Computed values

Mg2SiGeO6 in Cm, neutral O vacancy (next to 2 Ge, 1 Mg and 1 Si), 30-atom cell, from the pure elements / DFT (PBE) / E_f: 3.87 eV
kotoite (Mg3B2O6), In-for-Mg substitution (site 2 of 2), 1 out of 12 / DFT (PBEsol) / a: 4.552 Å / unit cell dimension b: 5.489 Å / unit-cell parameter c: 8.400 Å / average distance from the dopant site to its 6 nearest neighbors: 2.321 Å / relative change in mean atomic volume: 2.840 %
Pb2Cd2Sn2TeSe5 in Cm / DFT (PBEsol) / mixing enthalpy with respect to Cm PbCdSnTe3 and Cm PbCdSnSe3: 2.150 meV per atom
WSSe, sheet / DFT (PBEsol) (remark: doubtful) / EA: 3.91 eV